compound & space group & system & method & remark & result \\
\hline
GaN & - & Ga-site Os, charge +2, spin 1/2, about Cs symmetry, nucleus: Os with 4 N at 1.88 to 1.96 Å, part of the defect and with the most spin & HSE & - & net spin on the atom (in its Voronoi cell) 0.628 electrons; net s spin on the atom (in its PAW sphere) 0.040 electrons; net p spin on the atom (in its PAW sphere) 0.002 electrons; net d spin on the atom (in its PAW sphere) 0.628 electrons; net f spin on the atom (in its PAW sphere) -0.005 electrons \\
BN & F-43m & Pd on B's site & r2SCAN with HSE06 band edges & - & highest stable charge 2 e \\
the reaction RhCl(CO)2* → RhCl(CO)* + CO* on Rh(111) precovered with 11.9 Al per nm² & - & 1.01 nm² cell & rev-vdW-DF2 & this method missed its lab check on clean surfaces' barriers; a bond is so stretched that an adsorbate may be little more than its pieces; an adsorbed state may be short-lived; it may split as it lands; the search may have missed a lower arrangement of the layer & activation barrier from the adsorbed reactant 0.70 eV \\
CoCl₂* → CoCl* + Cl* on Co/Si-terminated CoSi(100) with 6.8 preadsorbed CH₃ per nm² & - & slab cell with a surface area of 1.17 nm² & rev-vdW-DF2 & this method missed its lab check on clean surfaces' barriers; the layer rearranges into a higher form than its reference, and a lower one may exist; the barrier may be too high, as the path starts above the reactants' lowest state & activation barrier from the adsorbed reactant 0.76 eV; reverse activation barrier from the separately adsorbed products 0.97 eV \\
In-Zn-O in the amorphous phase (In:Zn at. ratio 1:5) & - & Zn atom (bonded to 4 O; 2.02 Å from the defect) at an O vacancy holding one H (charge +1; as H on metal; the missing O was bonded to 2 In and 2 Zn; nearest metals Zn at 2.0 Å, Zn at 2.0 Å, In at 2.2 Å, In at 2.9 Å and Zn at 3.2 Å) & r²SCAN & such values missed their lab check; a learned potential made the glass & quadrupole coupling C_Q of ⁶⁷Zn 31.8 MHz; field-gradient asymmetry η 0.05 \\
the reaction Cu(vtms)* → Cu* + vtms* on Al/Cu-terminated θ-CuAl2(101) & - & vtms: vinyltrimethylsilane, SiC5H12 & RPBE//rev-vdW-DF2 & this method puts whole depositions too far uphill & reaction energy (each species adsorbed separately) 0.00 eV \\
gas-phase ion-pair formation e⁻ + P(NEtMe)2(OH) → P(NEtMe)(OH)⁻ + NEtMe⁺ (rearranged) + e⁻ & - & - & B2GP-PLYP-D3(BJ)//ωB97X-D3(BJ) & not checked against measurements & thermochemical threshold energy at 0 K 7.71 eV \\
perovskite SrZrO3 with 1 Zn for Zr and 2 La for Sr in 8 formula units & - & lowest arrangement found, stress-free, space group P1, pseudocubic axes a ≤ b ≤ c & LDA & the same calculation in r2SCAN+rVV10 missed its lab check; the cell is polar, so this may be a frozen ferroelectric's response & soft-mode frequency along a 230 cm-1; soft-mode frequency along b 232 cm-1; soft-mode frequency along c 209 cm-1; soft-mode share of the ionic permittivity along a 0.11; soft-mode share of the ionic permittivity along b 0.07; soft-mode share of the ionic permittivity along c 0.09 \\
Y,F-codoped polar orthorhombic Hf₀.₅Zr₀.₅O₂ (Pca2₁) with Y on 12.5% of cation sites and F on 6.25% of anion sites & - & cell and ions relaxed to zero stress, single Hf₁₄Zr₁₄Y₄O₆₀F₄ SQS cell, single-domain state, 1 along the long axis, 3 along P measured from the fluorite phase & r²SCAN & not checked against measurements & piezoelectric constant e33 -1.21 C/m²; piezoelectric constant e31 -1.61 C/m²; piezoelectric constant e32 -1.39 C/m²; piezoelectric constant e15 -0.26 C/m²; piezoelectric constant e24 0.61 C/m² \\
Ir(hfac)(CO)₂* → Ir(CF₃C(O)CC(CF₃)O)(CO)₂* + H* on Ir(211) + 7.7 NH/nm² & - & 1.82 nm² cell, hfac: hexafluoroacetylacetonate & optB88-vdW//rev-vdW-DF2 & the same calculation in rev-vdW-DF2 missed its lab check on clean surfaces' barriers; the barrier may be far too high, as the path may not begin at the reactant's lowest pose & energy of the transition state relative to the gas-phase reactant -0.10 eV \\
wurtzite ZnO & P63mc & As on O's site, net spin 0 μB at charge +5 and 1 μB at charge +4, in a metastable form at charge +5 & r²SCAN & it has rearranged away from the named sites; one charge is never the lowest (negative U); the same atoms are lower as another defect; an unsure charge correction; from an extrapolated curve; such values missed their lab check & relaxation energy (charge +5, from the geometry of charge +4) 1.75 eV; relaxation energy (charge +4, from the geometry of charge +5) 1.60 eV \\
monoclinic ZrO2 & P21/c & Nb on Zr's site next to a vacancy of O, charge +2, spin 1/2, on the O site with 3 Zr at a mean 2.09 Å, about C1 symmetry, nucleus: Zr with 7 O at 2.05 to 2.28 Å, 3.4 Å from the atom with the most spin & r2SCAN on HSE06 geometries & hardly checked against measurements for such a metal; the isotropic part lacks core polarization; in a test radical the isotropic part was over 25% off the all-electron value & axial ⁹¹Zr hyperfine coupling b (A∥ = a + 2b) -0.82 MHz \\
ordered Hf₀.₅Zr₀.₅O₂ & Pc & Zr-site Y complexed with an O vacancy, at an O site coordinated by 1 Hf and 2 Zr (mean distance 2.11 Å), magnetic moment 0 μB in charge state +1 and 1 μB in charge state 0 & HSE & - & transition level above valence band (+1/0) 3.89 eV; transition level below conduction band (+1/0) 1.73 eV \\
amorphous InGaZnO_x (In/Ga/Zn molar ratio 2/1/3) & - & Ga atom (neighbours O at 1.82, 1.86 and 1.90 Å; H at 1.55 Å; nearest metal Zn at 3.04 Å; 1.55 Å from the defect) at an O vacancy with one H 2.2 Å away (charge -1; as H on metal; the missing O was bonded to 1 Ga and 2 Zn; the metals nearest to the vacant site are In at 1.6 Å, In at 1.8 Å, Ga at 2.5 Å, Zn at 2.6 Å and Zn at 3.2 Å) & HSE06 ΔSCF on r2SCAN geometries & not checked against measurements; a learned potential made the glass; the structure isn't a minimum in HSE06; metals trap two of the electrons, and in HSE06 such forms are almost never as stable as charge +1; includes a lasting rearrangement of the glass; without the cell's charged background, about 0.2 eV higher per unit of positive charge & core-level Ga 2p binding-energy shift (relative to its element's mean in the defect-free film) -0.26 eV \\
amorphous In-Ga-Zn oxide (In:Ga:Zn = 1:3:6) & - & O atom (bonded to 2 Ga and 2 Zn; 3.11 Å from the defect) at an O vacancy (charge 0; the missing O was bonded to 4 Zn; nearest metals Zn at 1.6 Å, Zn at 1.8 Å, Zn at 1.9 Å, Zn at 2.6 Å and Ga at 3.5 Å) & r²SCAN & not checked against measurements; a learned potential made the glass; with the core hole its sign may differ & initial-state O 1s binding-energy shift (relative to its element's mean in the defect-free film) 0.45 eV; initial-state O 1s binding-energy shift (relative to the same atom without the defect) 0.09 eV \\
V₂AlC & P6₃/mmc & Ir interstitial & RPBE on r2SCAN geometries & not checked against measurements & solution energy (against bulk Ir) 2.17 eV \\
In₀.₅Ga₀.₅As (110) surface, bare before adsorption, with 2.7 × 10¹⁴ Cl atoms/cm² adsorbed & - & removal of one surface atom as InCl(g), 1.46 nm² slab cell & r2SCAN+rVV10 & not checked against measurements; a rebuilt layer, which a real surface needn't reach; an upper bound; the alloy is an ordered stand-in & removal energy (at the easiest site found, with any ligands taken from the surface) 2.59 eV \\
amorphous SiO₂ surface model (OH coverage = 4.1 nm⁻²) & - & band of the rock of CH3 bonded to C (mixed with the C-C stretch of CH2 bonded to C and Si; wag of CH2 bonded to C and Si; one mode per cell) at the reacting site after the step O-H* + O-Si(nPr)Cl2* → (O)2Si(nPr)Cl* + HCl (earlier: Si(nPr)Cl3 binds at O-H and loses Cl as HCl), 1.5 nm² per periodic cell & r2SCAN+rVV10 & such values missed their lab check in r2SCAN+rVV10; one small patch, and a learned potential made the glass; the product may have lower forms & harmonic wavenumber 1078 cm-1 \\
O vacancy in the interfacial region between Al₂O₃ and the In-terminated InP(001) substrate & - & 5.8 Å into the amorphous Al2O3 from interface 2, the lower cation-terminated (001) face of InP against Al2O3, at a site bonded to 3 Al & HSE & one site in one model & net spin moment (charge state 0) 0.00 μB; shortest distance across the vacancy, Al-Al (charge state 0) 2.70 Å \\
C & Fd-3m & Zr on C's site, charge -1, spin 1/2, about D2d symmetry, nucleus: Zr with 12 C at 1.93 to 2.60 Å, part of the defect and with the most spin & r2SCAN on HSE06 geometries & hardly checked against measurements for such a metal; much of the isotropic part may be the PAW potential's error; the isotropic part is numerically unsure by about 3 MHz; the orbital term is left out, and may be large; the isotropic part lacks core polarization; in a test radical the isotropic part was over 25% off the all-electron value & isotropic ⁹¹Zr hyperfine coupling a -0.27 MHz \\
zinc-blende ZnS(110) slab bearing two intact H₂S, one SH and one H for every three surface Zn atoms & - & band of the less bonded S-H stretch of hydrogen-bonded SH2 bonded to Zn (one mode per cell), 1.2 nm² per periodic cell & r2SCAN+rVV10 & not checked against measurements & infrared intensity (per cell, field normal to the surface) 0.7 km/mol \\
RuAl & Pm3̄m & Ru randomly substituted for Al, 6% Al-site defects, equivalent to 2.8 in every 100 lattice sites, spins initialized ferromagnetically, lattice vibrations neglected, direction-averaged & LDA + Kubo-Greenwood on PBEsol geometries & - & residual resistivity of one spin channel alone (spin parallel to the starting moments) 45 μΩ cm; residual resistivity of one spin channel alone (spin antiparallel to the starting moments) 40 μΩ cm \\
GaEt3 adsorbed on bare θ-TaN(0001), ending in Ta & - & coverage 1.12 per nm², reacted: split into GaC4H10 (on Ta), C2H4 (on Ta) and H (on Ta), 1 Ga-C and 1 C-H bonds opened & rev-vdW-DF2 & the same calculation in r2SCAN+rVV10 missed its lab check; the surface is metastable, as it has a lower form; other products may be lower & reactive adsorption energy from the gas (negative if exothermic) -5.17 eV \\
amorphous InGaZnO_x (In/Ga/Zn molar ratio 3/2/1) & - & O atom (neighbours In at 2.18 Å (which has 5 O), In at 2.26 Å (6 O), In at 2.28 Å (6 O), In at 2.32 Å (5 O); 2.53 Å from the defect) at an O vacancy (charge +2; the missing O was bonded to 4 In; nearest metals In at 2.3 Å, In at 2.4 Å, In at 2.6 Å, In at 2.7 Å and Ga at 3.3 Å), broadening = 1 eV, energy calibrated to expt. ZnO peak & r2SCAN with a full core hole & such values missed their lab check; a learned potential made the glass; the structure isn't a minimum in HSE06 & onset of the O K-edge absorption (where the cross-section reaches 0.25 Mb) 531.01 eV; centroid of the O K-edge absorption (over 528 to 548 eV) 538.09 eV; peak energy of the O K-edge absorption (1st of 3 peaks) 532.3 eV; peak energy of the O K-edge absorption (2nd of 3 peaks) 536.3 eV; peak energy of the O K-edge absorption (3rd of 3 peaks) 538.3 eV \\
reaction MoCp2Cl2* → MoCpCl2* + (Cp)* on Mo(110) precovered with 6.8 Cl per nm² & - & slab cell with a surface area of 1.75 nm² & harmonic transition-state theory on optB88-vdW//rev-vdW-DF2 & the same calculation in rev-vdW-DF2 missed its lab check on clean surfaces' barriers; an adsorbed state may be short-lived; the path may rise further; only an estimate, as no saddle converged; may be too fast, as any rise to the separated fragments isn't counted & log10 of the forward rate constant in s⁻¹ (200 °C) -1.8; log10 of the forward rate constant in s⁻¹ (300 °C) 0.6; log10 of the forward rate constant in s⁻¹ (400 °C) 2.4 \\
an O vacancy with added H near the interface of SiO2 on Si0.75Ge0.25(001) strained to Si & - & 0.3 Å into the Si0.75Ge0.25 from interface 1 & HISS & one site in one model; not checked against measurements & binding energy (positive if bound) relative to a free H atom (charge 0 before and after) 1.79 eV; binding energy (positive if bound) relative to a free H atom (Fermi level at the VBM of Si0.75Ge0.25) 2.47 eV; binding energy (positive if bound) relative to a free H atom (Fermi level at mid-gap of Si0.75Ge0.25) 1.88 eV; binding energy (positive if bound) relative to a free H atom (Fermi level at the CBM of Si0.75Ge0.25) 1.94 eV \\
polar orthorhombic (Pca21) Hf0.5Zr0.5O2 with La on 12.5% of the cation sites, Ti on 6.25% of the cation sites and compensating vacancies on 3.12% of the O sites & - & stress-free, one quasi-random Hf13Zr13La4Ti2O62 cell, single domain, axis 1 the long one and 3 along the polarization as counted from fluorite & LDA & not checked against measurements; the polar phase is strongly distorted & elastic constant C11 283 GPa; elastic constant C22 353 GPa; elastic constant C33 345 GPa; elastic constant C23 121 GPa; elastic constant C13 90 GPa; elastic constant C12 113 GPa \\
corundum (Al₂O₃) & - & O-site C complexed with a H interstitial, total magnetic moment 1 μB for q = 0 and 0 μB for q = -1 & HSE & such barriers missed their lab check, and real ones can be far lower & classical capture barrier from the configuration-coordinate curves (electron capture at charge 0) 1.78 eV; Marcus capture barrier (electron capture at charge 0) 1.38 eV; classical capture barrier from the configuration-coordinate curves (hole capture at charge -1) 1.49 eV; Marcus capture barrier (hole capture at charge -1) 0.67 eV \\
ordered In₀.₂₅Al₀.₇₅As & P4̄3m & As-site H, ordered alloy & r²SCAN & - & unpaired electrons (charge +2) 0.0; unpaired electrons (charge 0) 0.0; unpaired electrons (charge -1) 1; unpaired electrons (charge -2) 0.0; local moment on the H atom (charge -1, in its PAW sphere) 0.00 μB \\
SiF₂ on Si-terminated ZrSi₂(021) (cell axes c < a < b) & - & - & detailed balance with unit sticking on r2SCAN+rVV10//rev-vdW-DF2 & the same calculation in rev-vdW-DF2 missed its lab check on binding energies & log10 of the desorption rate constant in s⁻¹ (200 °C) -9.6; log10 of the desorption rate constant in s⁻¹ (300 °C) -5.0; log10 of the desorption rate constant in s⁻¹ (400 °C) -1.9 \\
TiSi₂ & Cmcm & Ti-site Os & r²SCAN & - & Bader charge of Os -1.30 e; magnetic moment of Os 0 μB; relaxation volume 0.3 Å³; shortest Os-Si distance 2.46 Å \\
the gas-phase ligand exchange Ta(C2H5)F4 + Zn(C2H5)2 → Ta(C2H5)2F3 + Zn(C2H5)F & - & - & collision-limit rate theory on CCSD(T)//ωB97X-D3(BJ) & not checked against measurements; no saddle was found, and the real rate may be far lower; one step's saddle wasn't found in DFT & log10 of an upper bound on the rate constant in cm³ molecule⁻¹ s⁻¹ (100 °C, high-pressure limit) -18.9; log10 of an upper bound on the rate constant in cm³ molecule⁻¹ s⁻¹ (200 °C, high-pressure limit) -16.9; log10 of an upper bound on the rate constant in cm³ molecule⁻¹ s⁻¹ (300 °C, high-pressure limit) -15.6; log10 of an upper bound on the rate constant in cm³ molecule⁻¹ s⁻¹ (400 °C, high-pressure limit) -14.7 \\